Calculated properties

YPd₅Ge₂ (yttrium palladium germanide) [Immm] by PET-OMat-S (machine-learned potential) → V/N 17 A^3/atom